Simulation summary

compound  system  theory  remark  tantalum 4f7/2 electron binding energy below the Fermi level after calibration against a single experimental peak [eV]
bare cubic TaN(100), distorted  surface Ta atom (bonded to 5 N, and to O of the adsorbate; 0.1 Å below the adsorbate-free surface's top heavy atom; Ta-N 1.96 to 2.35 Å, Ta-adsorbate O 1.94 Å) beside reacted O3 (split into 3 × O (on Ta)), coverage 0.65 per nm²  r2SCAN ΔSCF on r2SCAN+rVV10 geometries  its lab check passed, but had no case like this; the thin slab distorts; the surface is metastable, as it has a lower form; the slab is probably too thin, so it may be 0.4 eV off; its calibration, in a metal, may not carry over; other products may be lower  24.55